First-principles data

With r2SCAN meta-GGA, we obtain for Ta2AlCo5 (space group C222) a magnetic moment per atom of 0.45 μB per atom.
With BLYP, we obtain for Pt2RuV (space group P4/mmm) a magnetic moment per atom of 0.08 μB per atom.
With rVV10, we obtain for ordered CrIn0.5Ga0.5O4 (space group Imm2) (at the lattice parameters of Mo2InGaO8) a magnetic moment per atom of 0.17 μB per atom.
Calculations on Al3CuTi2 (space group R-3m) (+1.5% biaxial strain parallel to (11-20)) with DFT-LDA yield a magnetic moment per atom of 0.00 μB per atom.